Computed values

DFT-r2SCAN run on monoclinic Mg2TaNi3Bi3 in #9 finished: NN Ta–Ni separation = 2.49 Å, NN Ni–Bi separation = 2.62 Å, NN Mg–Ni separation = 2.69 Å
DFT-r2SCAN run on hexagonal Th2AuSi3 in #187 finished: NN Au–Si separation = 2.44 Å, Si–Si nearest-neighbor distance = 2.44 Å, NN Th–Si separation = 3.13 Å
r2SCAN+rVV10 run on Y5Au2Te2 in Cmce finished: NN Y–Au separation = 2.97 Å, NN Y–Te separation = 3.17 Å
DFT-r2SCAN run on monoclinic disodium trisilicate in #14 finished: NN Si–O separation = 1.56 Å, NN Na–O separation = 2.23 Å
r2SCAN+rVV10 run on C12H16Br4CuN2 in P-1 finished: NN N–H separation = 1.02 Å, NN H–C separation = 1.08 Å, C–C nearest-neighbor distance = 1.37 Å, NN Cu–Br separation = 2.35 Å
DFT-r2SCAN run on trigonal Ti4Al2CO in #164 finished: NN Ti–C separation = 2.08 Å, NN Ti–O separation = 2.13 Å, NN Ti–Al separation = 2.78 Å
DFT-r2SCAN run on L21 Ni2HfGa finished: NN Ni–Ga separation = 2.61 Å, NN Ni–Hf separation = 2.61 Å
DFT-r2SCAN run on orthorhombic Ge2Ta2O7 in #36 finished: NN Ta–O separation = 1.84 Å, NN Ge–O separation = 1.86 Å
DFT-r2SCAN run on cubic AmPd2 in #227 finished: Pd–Pd nearest-neighbor distance = 2.73 Å, NN Am–Pd separation = 3.21 Å
DFT-r2SCAN run on tetragonal Cr3MnAl2 in #99 finished: Cr–Cr nearest-neighbor distance = 2.53 Å, NN Cr–Mn separation = 2.55 Å, NN Mn–Al separation = 2.63 Å, NN Cr–Al separation = 2.64 Å
DFT-r2SCAN run on FrBePO4 in Pnma finished: NN P–O separation = 1.53 Å, NN Be–O separation = 1.61 Å, NN Fr–O separation = 3.16 Å
DFT-r2SCAN run on CoNi2Rh in Ama2 finished: NN Co–Ni separation = 2.48 Å, Ni–Ni nearest-neighbor distance = 2.48 Å, NN Co–Rh separation = 2.54 Å
r2SCAN+rVV10 run on monoclinic C14H14S2 in #4 finished: NN C–H separation = 1.08 Å, C–C nearest-neighbor distance = 1.39 Å, NN C–S separation = 1.78 Å
DFT-r2SCAN run on rhombohedral silver chromium disulfide in #166 finished: NN Ag–S separation = 2.36 Å, NN Cr–S separation = 2.40 Å
r2SCAN+U run on monoclinic Ag3Ni3PdO8 in #12 finished: NN Ni–O separation = 1.92 Å, NN Pd–O separation = 1.99 Å, NN Ag–O separation = 2.05 Å
r2SCAN+U run on trigonal Ce2NpO6 in #164 finished: NN Np–O separation = 2.34 Å, NN Ce–O separation = 2.35 Å